Simulation summary

HgZnS2 (space group R3m), on the lattice of CdZnS2 by GLLB-SC → calculated bandgap 1.35 eV